Calculated properties

Q: What does r2SCAN meta-GGA give for Ga5Fe11Mn4 in I4/m?
A: The magnetization M is 2.2 μB/atom.

Task: estimate the r2SCAN+U result for V2MgO5 in Cmcm.
Answer: magnetization M 0.0 μB/atom

Q: What does DFT (PBE) give for LaSbB2O6 in P-1?
A: The magnetization M is 0.0 μB/atom.

Q: What does r2SCAN+rVV10 give for Rb3SeS2 in P31m?
A: The magnetization M is 0.0 μB/atom.

Q: What does r2SCANh give for BaGa2GeS6 in P1?
A: The magnetization M is 0.0 μB/atom.

Q: What does r2SCAN+U give for perovskite LuCeO3 (remark: the magnetic order is undecided)?
A: The magnetization M is 0.2 μB/atom.

Q: What does HSE06 hybrid DFT give for HfCaF6 in P-31c?
A: The magnetization M is 0.0 μB/atom.

Task: estimate the r2SCAN meta-GGA result for Re3VB2 in Fmm2.
Answer: magnetization M 0.0 μB/atom